Simulation summary

According to rev-vdW-DF2, an ordered monolayer of the phosphonic acid C11H25O4P (R-PO(OH)2 → RPO3H* + H*, R = 11-hydroxyundecyl, H* on a surface anion) on bare GaN(10-10) (3.04 molecules per nm², 1 per cell) (remark: this kind of calculation missed its lab check; protons moved, so the layer isn't quite the equation's product) has a monolayer thickness (from the uncoated surface's top atom to the molecules', not counting H) of 11.1 Å.